Computed values

Compound	Space group	System	Theory	Remark	N(E) within ~0.4 eV of EF [states/eV per atom]
InGaSb2	Cm	Al substituting for Ga (6-fold site), 1 in 8	LDA	-	0.404
SnSi5C4Ge2	P3m1	neutral Sn-on-Si antisite (site 3 of 5), 36-atom cell	GGA-PBE	-	0.205
orthorhombic GaAlNP	Pmm2	neutral Ga on the P site (Ga_P), 32-site supercell	GGA-PBEsol	-	0.151
rhombohedral ordered In0.5Al0.5BP2	R3m	neutral In-site vacancy (V_In), 32-site supercell	r²SCAN	-	0.135
monoclinic ordered PtS0.5SeTe0.5	Cm	neutral Te on the Pt site (Te_Pt) (next to 1 S, 3 Se and 2 Te), 36-site supercell	GGA-PBEsol	-	0.297
cubic PdSe2	-	-	LDA	-	0.571
trigonal ordered Sr0.75Ca0.25Mg2	P3m1	-	r²SCAN	doubtful	0.709
trigonal Si2CGe	P3m1	neutral Si on the Ge site (Si_Ge) (site 2 of 2), 32-site supercell	GGA-PBE	-	0.141
cubic YB6	Pm-3m	-	LDA	-	0.121
hexagonal Ru9Rh	P-6m2	Pd substitutional on Ru (Pd_Ru) (site 4 of 5), 11.1% Pd doping	LDA	-	0.892
TaS2	-	Nb substitutional on Ta (Nb_Ta) in a sheet, 25% Nb doping	GGA-PBEsol	-	0.449
Ta4C3P	Pm-3m	-	r²SCAN	-	0.356